DFT results

Task: estimate the DFT-LDA result for an atomically thin sheet of NiSTe (P3m1, trigonal) (1 layer).
Answer: cleavage energy 0.84 J/m²